1. GeNb2Se4 (P21/c, monoclinic): r2SCAN+rVV10 shifted to the HSE06 gap long-wavelength limit of the optical refractive index n∞ 4.31, high-frequency relative permittivity 18.5, refractive index at a wavelength of 589 nm 4.11, Δn (long-wavelength limit) 1.554, optical anisotropy Δn (589 nm) 1.401, direct absorption onset at α = 1 μm⁻¹ 0.34 eV
2. roubaultite (Cu2U3O8(CO3)2(OH)2·4H2O): r2SCAN+rVV10 shifted to the HSE06 gap long-wavelength limit of the optical refractive index n∞ 1.79, high-frequency relative permittivity 3.19, refractive index at a wavelength of 589 nm 1.82, Δn (long-wavelength limit) 0.078, optical anisotropy Δn (589 nm) 0.081, Abbe no. 30